{"formula": "α-GaGeTe", "xc": "DFT (r2SCAN)", "volume [Å³/atom]": 28.7}
{"formula": "Sr₂CuTaO₆", "sg": "C2/m", "xc": "hybrid DFT (HSE06)", "volume [Å³/atom]": 12.1}
{"formula": "Bi₂HfO₄Se", "sg": "P4/mmm", "xc": "r2SCAN+rVV10", "volume [Å³/atom]": 15.2}
{"formula": "RbNiSnO4", "sg": "C2/m", "xc": "DFT (r2SCAN)", "volume [Å³/atom]": 15.2}